Calculated properties

* CaMg4PdCd (Cmcm): r²SCAN ρ_calc 3.81 g/cc, E_coh per atom 2.33 eV per atom, DOS at the Fermi level 0.42 per eV per atom